First-principles data

PET-OMAD-S (machine-learned potential) predicts that the (100) facet of tetragonal Ga$_{2}$AlP$_{3}$ (I$\bar{4}$m2, No. 119) (7.7 Å thick) has a surface energy of 0.92 J/m². DFT-r2SCAN predicts that the (010) surface of NaO2 (Pnnm) (11.1 Å film) (remark: doubtful: it includes the strain energy of another functional's geometry) has a surface energy of 0.42 J/m².